Simulation summary

When LaLuCu2O2Te2 in P4mm (on the lattice of LaLuCu2O2Se2) is calculated with DSH+SOC, the calculated band-gap energy is 2.02 eV.
When BaCaSr4In2O2 in I4/mmm is calculated with r2SCAN, the softest optical mode frequency at q = 0 (negative if unstable) is 21.85 cm⁻¹.